Formula & Space group & Case & Theory & Remark & Result \\
\hline
the reaction Al(CH3)3* → Al(CH3)2* + CH3* on Mo(321) & - & - & rev-vdW-DF2 & this method missed its lab check; no saddle was found on the path & E$_{max}$(proposed path) − E(adsorbed reactant) 0.01 eV; maximum energy along the proposed reaction path, relative to the gas-phase reactant -2.46 eV \\
bare Si(001)-2×1 surface with one Ge atom occupying the closest equivalent top-layer position that has no bond to the site & - & reaction BH3(g) → BH2* + H* (dissociative adsorption) at the two atoms of one dimer (bare Si and bare Si), 2.36 nm² simulation cell & RPBE//r2SCAN+rVV10 & not checked against measurements & adsorption energy before reaction (negative if bound) -1.63 eV; ΔE$_{rxn}$ from the separated reactants to the product -1.59 eV \\
amorphous multicomponent oxide with In, Ga and Zn cations in a mole ratio of 3:1:2 & - & O atom (bonded to 1 In, 1 Ga and 2 Zn at 1.87 to 2.30 Å), pristine, quenched model 1 & r2SCAN with semicore states & such values missed their lab check; a learned potential made the glass; the sign means little, as η is near 1 & C_Q(¹⁷O) 2.81 MHz \\
the aqueous oxidation of the Si-C bond of Si(OH)3-CH2SiH3 (a cluster model of SiC or SiCO) by H2SO5 & - & 3 further explicit waters, etchant at 1 mol/L, its parts already together, multistep oxidation & ωB97M-V/SMD//B3LYP-D4 & this method missed its lab check; probably too high, as this functional overestimates saddles with a long O-O bond & free energy of activation ΔG$_{act}$ (25 °C, max. rise from reactants or any prior minimum) 148.5 kJ/mol; log10 of the Eyring rate constant per bond (s⁻¹) at 25 °C and 1 M preassociated etchant -13.2 \\
α-Al$_{2}$O$_{3}$ (surface orientation (0001), no adsorbates) & - & ordered monolayer of the thiol C12H10S (R-SH → RS* + H*, R = biphenyl-4-yl, H* on a surface anion), molecules packed at 3.41 per nm², 2 to a cell & optB88-vdW on rev-vdW-DF2 geometries & not checked against measurements & grafting energy per molecule from the vapour onto the ungrafted surface (favourable when negative) -2.30 eV \\
Cu & Fm-3m & free-standing 1.99 nm diameter [110] nanowire, 69 atoms per repeat, 300 K, current along the wire & RPBE on rescaled r2SCAN geometries & not checked against measurements; the k-mesh may miscount a channel & ballistic conductance at E − E$_{F}$ = -0.2 eV 44.4 G₀; ballistic conductance at E − E$_{F}$ = -0.1 eV 43.9 G₀; ballistic conductance at E − E$_{F}$ = +0.1 eV 47.2 G₀; ballistic conductance at E − E$_{F}$ = +0.2 eV 47.0 G₀ \\
reaction of the OH⁻ ion with Si(SiH$_{3}$)(SnH$_{3}$)(OH)-H (a cluster model of SiGeSn) in water that breaks the Si-H bond & - & extra explicit waters: 3, etchant: 1 M, mechanism: associative & PBE0-D3(BJ)/SMD//B3LYP-D4 & this method missed its lab check & free energy of activation ΔG$_{act}$ (25 °C, max. rise from reactants or any prior minimum) 60.9 kJ/mol; base-10 logarithm of the per-bond Eyring rate in s⁻¹ at 25 °C and an etchant concentration of 1 mol L⁻¹ 2.1 \\
Al(CH$_{3}$)Br$_{2}$ adsorbed on the Al/Sc-terminated Al$_{3}$Sc(111) surface & - & - & detailed balance with unit sticking on optB88-vdW//rev-vdW-DF2 & the same calculation in rev-vdW-DF2 missed its lab check on binding energies; some starts fell apart, so it may be short-lived & log10 of the desorption rate constant in s⁻¹ at 200 °C -3.1; log10 of the desorption rate constant in s⁻¹ at 300 °C 0.3; log10 of the desorption rate constant in s⁻¹ at 400 °C 2.7 \\
Ne + S system (two neutral atoms in free space) & - & most stable electronic state found, E = 0 for the dissociated atoms & scalar-relativistic Hartree-Fock & not checked against measurements & interaction energy at a separation of 1.4 Å 7.312 eV; interaction energy at a separation of 1.5 Å 5.589 eV; interaction energy at a separation of 1.6 Å 4.475 eV; interaction energy at a separation of 1.8 Å 2.971 eV; interaction energy at a separation of 2 Å 1.560 eV; interaction energy at a separation of 2.2 Å 0.801 eV \\
bare W(110) & - & ordered monolayer of the alkyne C20H38 (R-C≡CH → RCC* + ½ H2, R = octadecyl), 3.54 molecules per nm², 1 per cell & rev-vdW-DF2 & this kind of calculation missed its lab check & SAM thickness (uncoated surface's top atom to molecules' top atom, H atoms excluded) 16.6 angstrom \\
amorphous InGaZnO4 of low density (5.53 g/cm³) & - & O atom (neighbours Ga at 1.85 Å (which has 4 O), Zn at 1.93 Å (4 O), In at 2.11 Å (5 O), Zn at 2.41 Å (5 O)), defect-free, quenched sample 2, 1 eV broadening, energy scale calibrated to ZnO's measured peak & r2SCAN with a full core hole & such values missed their lab check; a learned potential made the glass & leading-edge position of the O K-edge XAS at σ$_{abs}$ = 0.25 Mb 532.08 eV; O K-edge XAS centroid (528–548 eV) 538.67 eV; position of the 1st of 3 absorption peaks at the O K edge 533.5 eV; energy of the 2nd of 3 maxima in the oxygen K-edge X-ray absorption spectrum 536.7 eV; position of the 3rd of 3 oxygen K-edge X-ray absorption peaks 540.0 eV \\
a-InZnO (In:Zn = 1:2) & - & Zn atom (bonded to 4 O at 1.97 to 2.05 Å), pristine, quenched model 1 & r2SCAN with semicore states & such values missed their lab check; a learned potential made the glass & ⁶⁷Zn NMR quadrupolar coupling parameter C_Q 17.3 MHz \\